We ran HSE06 + SOC on electrons as charge carriers in LaLiP4O12 (C2/c, no. 15) and found that its peak thermoelectric power factor per relaxation time at room temperature is 3.0 ×10¹⁰ W/(m K² s), its peak thermoelectric power factor per relaxation time at 600 K is 7.6 ×10¹⁰ W/(m K² s) and its peak thermoelectric power factor per relaxation time at 900 K is 10 ×10¹⁰ W/(m K² s).

When positive charge carriers (holes) in SrBa3Sb2O9 (P-1, no. 2) is calculated with r2SCAN + SOC (remark: The holes are so heavy that they may hop rather than move in bands, which the calculation assumes), the peak thermoelectric power factor per relaxation time at 600 K is 5.3 ×10¹⁰ W/(m K² s) and the peak thermoelectric power factor per relaxation time at 900 K is 6.2 ×10¹⁰ W/(m K² s).

When positive charge carriers (holes) in CdCu2GeSe2S2 (Fmm2, no. 42) is calculated with HSE06 + SOC, the peak thermoelectric power factor per relaxation time at room temperature for a thermopower magnitude of 100 μV/K or more is 12 ×10¹⁰ W/(m K² s).

We ran r2SCAN + SOC on holes in Sr3La4O9 (Cc) and found that its peak thermoelectric power factor per relaxation time at 600 K is 13 ×10¹⁰ W/(m K² s) and its peak thermoelectric power factor per relaxation time at 900 K is 14 ×10¹⁰ W/(m K² s).